We ran DFT (r2SCAN) on the 119Sn Mössbauer spectrum of titanium tin oxide TiSn₃O₈ [Immm, #71] and found that its average isomer shift relative to CaSnO₃ or SnO₂ is 0.05 mm/s.